Calculated properties

Calculations on gaseous HfOBr2 (name: dibromooxohafnium) with PBE0-D3(BJ)//ωB97X-D3(BJ) (remark: not checked against measurements) yield a vertical IP of 10.41 eV, an adiabatic ionization potential of 10.00 eV, a vertical electron affinity of 2.17 eV, an adiabatic electron affinity (EA_a) of 2.22 eV and a VDE of the anion of 2.38 eV.
With r²SCAN, we obtain for interstitial H next to a P atom occupying a C lattice site in 4H-silicon carbide (4H polytype, charge 0, Cs symmetry, atom: the defect's H, with 3 Si as neighbours) a largest principal self-force constant with all other atoms frozen of 14.7 eV/Å², an on-site force constant along the intermediate principal axis (all other atoms fixed) of 7.52 eV/Å², an on-site force constant along the softest direction (all other atoms fixed) of 6.39 eV/Å² and a harmonic zero-point energy difference (H minus D) of 85 meV.
With ωB97M-V//ωB97X-D3(BJ), we obtain for gaseous CFCl2 (name: dichlorofluoromethyl radical) an adiabatic ionization potential of 8.09 eV and an adiabatic electron affinity (EA_a) of 2.07 eV.
With PBE0-D3(BJ), we obtain for gaseous Ge(dmamp)2 (dmamp: 1-dimethylamino-2-methyl-2-propoxo) a dipole moment of 0.88 D, an energy of the highest-lying occupied molecular orbital of -5.43 eV, a calculated HOMO–LUMO gap of 5.22 eV, a zero-point energy (ZPE) of 1052.4 kJ/mol, an entropy at 298 K and standard pressure of 616 J/(mol K) and a strongest IR band position (harmonic) of 3000 1/cm.
Calculations on the reaction SiHCl3(g) → SiCl3* + H* (dissociative adsorption) at two top atoms that surface each other across a trough (bare Si and bare Si) on Si(110) with H termination away from the reaction site (surface supercell of 1.25 nm²) with r²SCAN+rVV10 yield a length of the newly formed Si-Si bond in the product of 2.36 Å and a length of the newly formed H-Si bond in the product of 1.49 Å.
Calculations on 4H-SiC (P63mc) doped with germanium to 3.0×10²¹ cm⁻³ (6.25% of the silicon sites) (periodic array of neutral dopants, site beside 4 C (hexagonal), at the undoped r2SCAN lattice, site symmetry 3m) with r²SCAN (remark: not checked against measurements; another form is close in energy, and other methods may prefer it) yield a mean nearest-neighbour distance of germanium of 1.949 Å, a shortest bond length around Ge of 1.944 Å, a longest first-neighbour distance around the germanium atom of 1.965 Å, a Ge off-centering distance of 0.00 Å, an average nearest-neighbor distance of the replaced atom in the undoped crystal of 1.888 Å and an average linear lattice strain if the cell were allowed to relax of 0.313 %.
Calculations on gaseous SiHMeCl2 (name: dichloro(methyl)silane) with CCSD(T)//ωB97X-D3(BJ) (remark: the ion is at best metastable) yield an adiabatic electron affinity (EA_a) of -0.01 eV.
Calculations on an O atom (bonded to 3 In; 1.78 Å from the defect) at interstitial H (charge -1; as a hydroxyl; nearest metals In at 2.9 Å, In at 2.9 Å, In at 2.9 Å, In at 3.0 Å and In at 3.0 Å) in In<sub>2</sub>O<sub>3</sub> in the amorphous state with LAK on r²SCAN geometries (remark: such values missed their lab check; a learned potential made the glass; it may ionize in a larger cell; metals trap two of the electrons, and in HSE06 such forms are almost never as stable as charge +1; includes a lasting rearrangement of the glass) yield a ¹⁷O NMR quadrupolar coupling parameter C_Q of 2.38 MHz.
With r²SCAN+rVV10 with HSE06 band edges, we obtain for As on Mo's site in 2H-MoTe2 (P63/mmc) (in the growth that favours it most, with chemical potentials relative to the elements of -0.01 eV for As and -0.92 eV for Mo) (remark: not checked against measurements) a formation energy at the VBM for charge state +1 of 1.94 eV, a formation energy at the VBM for charge state 0 of 2.23 eV, a formation energy at the VBM for charge state -1 of 2.90 eV, a formation energy at the VBM for charge state -2 of 3.99 eV, a formation energy at the VBM for charge state -3 of 5.44 eV and an energy of defect formation with the Fermi level at the gap centre of 2.23 eV.
With ωB97M-V/SMD//B3LYP-D4, we obtain for aqueous Si-O scission with HF<sub>2</sub>⁻ as the etching species (SiF<sub>3</sub>-OSiH<sub>3</sub> cluster for SiO<sub>2</sub>) (with 3 extra explicit water molecules and 1 M etchant, via an associative route) (remark: this method missed its lab check) a Gibbs free energy of the reactant complex relative to the separated reactants at 25 °C of 25.9 kJ/mol, a Gibbs free energy of the first intermediate (adduct) relative to the separated reactants at 25 °C of -22.2 kJ/mol, a Gibbs energy at 25 °C of the 2nd TS (Si–F bond formation, 2 hydrogen transfers) minus that of the separated reactants of -2.2 kJ/mol, a relative free energy at 25 °C of the adduct formed as the second intermediate, with the sum of the isolated reactants set to zero of -33.3 kJ/mol, a Gibbs free energy of the third intermediate (adduct) relative to the separated reactants at 25 °C of -43.7 kJ/mol and a ΔG(isolated reactants → Si–O cleavage TS4) at 25 °C of -17.8 kJ/mol.
Calculations on Pb on Ga's site in ZnInGaO4 (R3m) with HSE06 (remark: a lower state may be missing; a charge may not be stable; this method missed its lab check on levels) yield a full width at half maximum of the emission band at 300 K for hole capture at charge 0 of 0.64 eV.
Calculations on a C atom (bonded to H, 2 C and Ru, and to Ru of the surface) of intact adsorbed Ru(EtCp)2 on clean RuAl(110) surface (coverage 1.00 × 10¹⁴ cm⁻²) with r²SCAN ΔSCF on r²SCAN+rVV10 geometries (remark: its lab check passed, but had no case like this; partly dissociated, with a bond stretched by over 18%; at best metastable, as a reacted form is lower) yield an E<sub>B</sub>(C 1s) (E<sub>F</sub> = 0, calibrated to one experimental line) of 284.77 eV.
With CCSD(T)//ωB97X-D3(BJ), we obtain for the reaction CHBr<sub>3</sub>(g) → CBr<sub>3</sub>(g) + H(g) (remark: not checked against measurements) a ΔE<sub>diss</sub>(0 K) of 3.97 eV.
With HSE06 on r²SCAN+rVV10 geometries, we obtain for an Y_Al–O_N complex at the 180° domain wall lying in the (11-20) plane of wurtzite AlN (armchair inversion domain boundary, charge state +1, defect pair at (0.333, 0.667, 0) and (-0.333, 0.333, 0) in the nonpolar parent cell, wall area 107 Å² per pair) (remark: not checked against measurements; uncorrected for its images' field, which can attract the wall) a binding energy between defect and domain wall, E<sub>b</sub> > 0 for attraction of 0.124 eV and an absolute domain-to-domain energy difference of the defect of 0.000 eV.
With r²SCAN ΔSCF on r²SCAN+rVV10 geometries, we obtain for an O atom (in Cl3MoO; bonded to Mo, and to Si of the surface) of reacted MoOCl4 (split into Cl3MoO (on Ni and Si) and Cl (on Si)) on pristine NiSi(010) in the Pnma setting with b as the smallest lattice parameter (coverage 0.89 × 10¹⁴ cm⁻²) (remark: its lab check passed, but had no case like this; the thin slab distorts; the surface is metastable, as it has a lower form; other products may be lower) an E<sub>B</sub>(O 1s) (E<sub>F</sub> = 0, calibrated to one experimental line) of 530.40 eV.
With r²SCAN ΔSCF on r²SCAN+rVV10 geometries, we obtain for an Al atom (in AlClH2N; bonded to N and Cl, and to 3 N of the surface) of the adsorbed product of the step N-AlMeCl* + NH3 → N-AlCl(NH2)* + CH4 (earlier: AlMe2Cl monomer binds at N-H and loses Me as CH4) on β-Si<sub>3</sub>N<sub>4</sub>(0001) termination carrying 6.0 NH<sub>2</sub> + 6.0 NH per nm² (coverage 0.67 × 10¹⁴ cm⁻²) (remark: its lab check passed, but had no case like this; its calibration, in a metal, may not carry over; the product may have lower forms) an Al 2p3/2 BE (vs. E<sub>vac</sub> of the adsorbate-free surface, one-point calibration to experiment) of 77.61 eV.